Computed values

r²SCAN predicts that the (001) surface of Mn4ScN5 [I4/m] has a surface energy of 1.02 J/m2.